Simulation summary

B monomer on Ru(10-10) by transition-state theory on r2SCAN+rVV10 with PBEsol's prefactor (remark: this method missed its lab check on barriers; the slab's magnetism may be an artefact) → jump rate per path along the easiest diffusion direction at 25 °C 0.71 s⁻¹, jump rate per path along the easiest diffusion direction at 100 °C 300 s⁻¹, jump rate per path along the easiest diffusion direction at 250 °C 300000 s⁻¹, jump rate per path along the easiest diffusion direction at 400 °C 1.4e+07 s⁻¹
Pb monomer on Al(111) by transition-state theory on r2SCAN+rVV10 (remark: this method missed its lab check on barriers; only a scale, as the barrier is under 3 kT) → jump rate per path along the easiest diffusion direction at 25 °C 2.6e+11 s⁻¹, jump rate per path along the easiest diffusion direction at 100 °C 3.4e+11 s⁻¹, jump rate per path along the easiest diffusion direction at 250 °C 4.5e+11 s⁻¹, jump rate per path along the easiest diffusion direction at 400 °C 5.2e+11 s⁻¹
Cu monomer on Zn(0001) by transition-state theory on PBEsol with r2SCAN+rVV10's prefactor (remark: the same calculation in r2SCAN+rVV10 missed its lab check on barriers; only a scale, as the barrier is under 3 kT) → jump rate per path along the easiest diffusion direction at 25 °C 6.4e+11 s⁻¹, jump rate per path along the easiest diffusion direction at 100 °C 8.2e+11 s⁻¹, jump rate per path along the easiest diffusion direction at 250 °C 1.1e+12 s⁻¹, jump rate per path along the easiest diffusion direction at 400 °C 1.3e+12 s⁻¹
single Cu adatom on monolayer h-BN under 3% of biaxial tension by transition-state theory on rev-vdW-DF2 with r2SCAN+rVV10's prefactor (remark: the same calculation in r2SCAN+rVV10 missed its lab check on barriers) → jump rate per path along the easiest diffusion direction at 25 °C 4.3e+10 s⁻¹
lone Pt atom adsorbed on Cu(111) with both in-plane lattice constants expanded by 3% by transition-state theory on RPBE with r2SCAN+rVV10's prefactor (remark: not checked against measurements; only a scale, as the barrier is under 3 kT) → jump rate per path along the easiest diffusion direction at 25 °C 2.6e+11 s⁻¹, jump rate per path along the easiest diffusion direction at 100 °C 3.9e+11 s⁻¹, jump rate per path along the easiest diffusion direction at 250 °C 6.3e+11 s⁻¹, jump rate per path along the easiest diffusion direction at 400 °C 8.2e+11 s⁻¹
Fe monomer on Au(100) by transition-state theory on PBEsol with r2SCAN+rVV10's prefactor (remark: the same calculation in r2SCAN+rVV10 missed its lab check on barriers) → jump rate per path along the easiest diffusion direction at 25 °C 8.2e-08 s⁻¹, jump rate per path along the easiest diffusion direction at 100 °C 0.00079 s⁻¹, jump rate per path along the easiest diffusion direction at 250 °C 28 s⁻¹, jump rate per path along the easiest diffusion direction at 400 °C 9400 s⁻¹
single Al adatom on Si(100)-(2×1), with one OH and one H on each dimer, and every OH on the same side of the row by transition-state theory on HSE06//r2SCAN+rVV10 with r2SCAN+rVV10's prefactor (remark: the same calculation in r2SCAN+rVV10 missed its lab check on barriers; the adatom is only metastable, as it can react with the surface; may depend on the cell and k-mesh) → jump rate per path along the easiest diffusion direction at 25 °C 1600 s⁻¹, jump rate per path along the easiest diffusion direction at 100 °C 140000 s⁻¹, jump rate per path along the easiest diffusion direction at 250 °C 2.3e+07 s⁻¹, jump rate per path along the easiest diffusion direction at 400 °C 4e+08 s⁻¹
Os monomer on Ni(111) by transition-state theory on RPBE (remark: the same calculation in r2SCAN+rVV10 missed its lab check on barriers; only a scale, as the barrier is under 3 kT) → jump rate per path along the easiest diffusion direction at 25 °C 1.1e+11 s⁻¹, jump rate per path along the easiest diffusion direction at 100 °C 1.9e+11 s⁻¹, jump rate per path along the easiest diffusion direction at 250 °C 3.7e+11 s⁻¹, jump rate per path along the easiest diffusion direction at 400 °C 5.3e+11 s⁻¹
single Cr adatom on TiN(111) with 1 ML of O occupying the sites of the next N layer by transition-state theory on r2SCAN+rVV10 (remark: this method missed its lab check on barriers; an idealized termination; only a scale, as the barrier is under 3 kT) → jump rate per path along the easiest diffusion direction at 400 °C 1.1e+11 s⁻¹
Mg monomer on Mo(211) by transition-state theory on PBEsol with r2SCAN+rVV10's prefactor (remark: the same calculation in r2SCAN+rVV10 missed its lab check on barriers) → jump rate per path along the easiest diffusion direction at 25 °C 6.3e+08 s⁻¹, jump rate per path along the easiest diffusion direction at 100 °C 3.5e+09 s⁻¹, jump rate per path along the easiest diffusion direction at 250 °C 2.5e+10 s⁻¹, jump rate per path along the easiest diffusion direction at 400 °C 7.3e+10 s⁻¹
adsorbed Ti monomer on compressively strained Ta(110) (3%, biaxial) by transition-state theory on r2SCAN+rVV10 (remark: not checked against measurements; functionals disagree on its spin) → jump rate per path along the easiest diffusion direction at 25 °C 2.4e+10 s⁻¹, jump rate per path along the easiest diffusion direction at 100 °C 5.8e+10 s⁻¹
a single Pd adatom on bare ZrN(100) by transition-state theory on RPBE with r2SCAN+rVV10's prefactor (remark: the same calculation in r2SCAN+rVV10 missed its lab check on barriers; the program warned about an electronic state; only a scale, as the barrier is under 3 kT) → jump rate per path along the easiest diffusion direction at 25 °C 8.5e+10 s⁻¹, jump rate per path along the easiest diffusion direction at 100 °C 1.4e+11 s⁻¹, jump rate per path along the easiest diffusion direction at 250 °C 2.5e+11 s⁻¹, jump rate per path along the easiest diffusion direction at 400 °C 3.4e+11 s⁻¹
a single Al adatom on Ti(0001) under 1.5% of biaxial tension by transition-state theory on RPBE with PBEsol's prefactor (remark: not checked against measurements) → jump rate per path along the easiest diffusion direction at 25 °C 7.7e+10 s⁻¹, jump rate per path along the easiest diffusion direction at 100 °C 1.7e+11 s⁻¹
one Ru atom coadsorbed with 0.25 monolayer of C on Pt(111) by transition-state theory on r2SCAN+rVV10 (remark: not checked against measurements; the search for paths was incomplete; a lower route may have been missed; the program warned about an electronic state; the added element's arrangement is assumed) → jump rate per path along the easiest diffusion direction at 25 °C 3e-08 s⁻¹, jump rate per path along the easiest diffusion direction at 100 °C 0.00038 s⁻¹, jump rate per path along the easiest diffusion direction at 250 °C 17 s⁻¹, jump rate per path along the easiest diffusion direction at 400 °C 6800 s⁻¹
F monomer on Pd(100) by transition-state theory on RPBE with PBEsol's prefactor (remark: the same calculation in r2SCAN+rVV10 missed its lab check on barriers; the slab's magnetism may be an artefact) → jump rate per path along the easiest diffusion direction at 25 °C 8.6e+10 s⁻¹, jump rate per path along the easiest diffusion direction at 100 °C 2e+11 s⁻¹
single B atom adsorbed on clean TaC(100) by transition-state theory on r2SCAN+rVV10 (remark: this method missed its lab check on barriers) → jump rate per path along the easiest diffusion direction at 25 °C 3e+06 s⁻¹, jump rate per path along the easiest diffusion direction at 100 °C 4.6e+07 s⁻¹, jump rate per path along the easiest diffusion direction at 250 °C 1e+09 s⁻¹, jump rate per path along the easiest diffusion direction at 400 °C 5.8e+09 s⁻¹
a single Hf adatom on Rh(111) by transition-state theory on r2SCAN+rVV10 with PBEsol's prefactor (remark: this method missed its lab check on barriers; the slab's magnetism may be an artefact) → jump rate per path along the easiest diffusion direction at 25 °C 5.4e+06 s⁻¹, jump rate per path along the easiest diffusion direction at 100 °C 6.9e+07 s⁻¹, jump rate per path along the easiest diffusion direction at 250 °C 1.3e+09 s⁻¹, jump rate per path along the easiest diffusion direction at 400 °C 6.4e+09 s⁻¹
Al/anatase TiO2(101) (single adatom, bare surface) by transition-state theory on rev-vdW-DF2 with r2SCAN+rVV10's prefactor (remark: the same calculation in r2SCAN+rVV10 missed its lab check on barriers; the adatom is metastable, as it's lower once it enters or rearranges the surface; it lies within the top layers, so is no ordinary adatom) → jump rate per path along the easiest diffusion direction at 25 °C 2.9e-09 s⁻¹, jump rate per path along the easiest diffusion direction at 100 °C 9.3e-05 s⁻¹, jump rate per path along the easiest diffusion direction at 250 °C 13 s⁻¹, jump rate per path along the easiest diffusion direction at 400 °C 9900 s⁻¹
single Zn atom adsorbed on clean TiC(100) by transition-state theory on RPBE (remark: the same calculation in r2SCAN+rVV10 missed its lab check on barriers; the search for paths was incomplete; the prefactor is assumed, and may be tenfold off; only a scale, as the barrier is under 3 kT) → jump rate per path along the easiest diffusion direction at 25 °C 1.3e+12 s⁻¹, jump rate per path along the easiest diffusion direction at 100 °C 2.2e+12 s⁻¹, jump rate per path along the easiest diffusion direction at 250 °C 4.5e+12 s⁻¹, jump rate per path along the easiest diffusion direction at 400 °C 7e+12 s⁻¹
single Si atom adsorbed on clean InP(110) by transition-state theory on PBEsol with r2SCAN+rVV10's prefactor (remark: the same calculation in r2SCAN+rVV10 missed its lab check on barriers; the adatom is metastable, as it's lower once it enters or rearranges the surface) → jump rate per path along the easiest diffusion direction at 25 °C 11 s⁻¹, jump rate per path along the easiest diffusion direction at 100 °C 2500 s⁻¹, jump rate per path along the easiest diffusion direction at 250 °C 1.2e+06 s⁻¹, jump rate per path along the easiest diffusion direction at 400 °C 3.8e+07 s⁻¹
Mo/1T-SnS2 monolayer (single adatom) by transition-state theory on rev-vdW-DF2 with r2SCAN+rVV10's prefactor (remark: the same calculation in r2SCAN+rVV10 missed its lab check on barriers) → jump rate per path along the easiest diffusion direction at 25 °C 1.2e-10 s⁻¹, jump rate per path along the easiest diffusion direction at 100 °C 5e-06 s⁻¹, jump rate per path along the easiest diffusion direction at 250 °C 0.91 s⁻¹, jump rate per path along the easiest diffusion direction at 400 °C 760 s⁻¹
a single Al adatom on Ag(111) under 3% of biaxial compression by transition-state theory on r2SCAN+rVV10 (remark: not checked against measurements; only a scale, as the barrier is under 3 kT) → jump rate per path along the easiest diffusion direction at 25 °C 2.6e+11 s⁻¹, jump rate per path along the easiest diffusion direction at 100 °C 4.1e+11 s⁻¹, jump rate per path along the easiest diffusion direction at 250 °C 6.9e+11 s⁻¹, jump rate per path along the easiest diffusion direction at 400 °C 9.1e+11 s⁻¹
Sb monomer on Hf(0001) by transition-state theory on PBEsol (remark: the same calculation in r2SCAN+rVV10 missed its lab check on barriers; only a scale, as the barrier is under 3 kT) → jump rate per path along the easiest diffusion direction at 25 °C 7e+10 s⁻¹, jump rate per path along the easiest diffusion direction at 100 °C 1.3e+11 s⁻¹, jump rate per path along the easiest diffusion direction at 250 °C 2.5e+11 s⁻¹, jump rate per path along the easiest diffusion direction at 400 °C 3.7e+11 s⁻¹
lone Ag atom adsorbed on Ir(111) with both in-plane lattice constants expanded by 1.5% by transition-state theory on RPBE with r2SCAN+rVV10's prefactor (remark: not checked against measurements; only a scale, as the barrier is under 3 kT) → jump rate per path along the easiest diffusion direction at 100 °C 8e+10 s⁻¹, jump rate per path along the easiest diffusion direction at 250 °C 1.8e+11 s⁻¹, jump rate per path along the easiest diffusion direction at 400 °C 2.8e+11 s⁻¹
single Au atom adsorbed on clean RuAl(110) by transition-state theory on r2SCAN+rVV10 with rev-vdW-DF2's prefactor (remark: this method missed its lab check on barriers; the program warned about an electronic state; the slab's magnetism may be an artefact) → jump rate per path along the easiest diffusion direction at 25 °C 1.6e+07 s⁻¹, jump rate per path along the easiest diffusion direction at 100 °C 1.5e+08 s⁻¹, jump rate per path along the easiest diffusion direction at 250 °C 1.9e+09 s⁻¹, jump rate per path along the easiest diffusion direction at 400 °C 7.9e+09 s⁻¹
a single Si adatom on monolayer WS2 by transition-state theory on r2SCAN+rVV10 (remark: this method missed its lab check on barriers; a lower route may have been missed; assumes that the spin changes freely along the path) → jump rate per path along the easiest diffusion direction at 25 °C 220000 s⁻¹, jump rate per path along the easiest diffusion direction at 100 °C 5e+06 s⁻¹, jump rate per path along the easiest diffusion direction at 250 °C 1.7e+08 s⁻¹, jump rate per path along the easiest diffusion direction at 400 °C 1.2e+09 s⁻¹
isolated Zn atom adsorbed on the bare (10-10) facet of wurtzite ZnO by transition-state theory on r2SCAN+rVV10 (remark: this method missed its lab check on barriers) → jump rate per path along the easiest diffusion direction at 25 °C 3.6e+06 s⁻¹, jump rate per path along the easiest diffusion direction at 100 °C 5.6e+07 s⁻¹, jump rate per path along the easiest diffusion direction at 250 °C 1.3e+09 s⁻¹, jump rate per path along the easiest diffusion direction at 400 °C 7.3e+09 s⁻¹
Al/1T-HfS2 monolayer (single adatom) by transition-state theory on HSE06//r2SCAN+rVV10 with r2SCAN+rVV10's prefactor (remark: the same calculation in r2SCAN+rVV10 missed its lab check on barriers; the program warned about an electronic state; may depend on the cell and k-mesh; only a scale, as the barrier is under 3 kT) → jump rate per path along the easiest diffusion direction at 400 °C 2.6e+11 s⁻¹